DFT results

compound & symmetry & functional & lowest Γ-point phonon frequency excluding acoustic modes (imaginary reported as negative) [cm⁻¹] \\
\hline
LaPdGa & P$\bar{6}$m2, hexagonal & MACE-MPA-0 (machine-learned potential) & 88.10 \\